crystal  space group  measured  method  bulk modulus B [GPa]
CdBrI  P3m1  -  rev-vdW-DF2  19
K  Im-3m, #229  bulk modulus = 3.12 GPa (298 K)  LDA  8
GaSc5N6  P-6m2, #187  -  PET-MAD-S 1.6 (machine-learned potential)  159
GaN  -  bulk modulus = 188 GPa (hexagonal)  PBE  172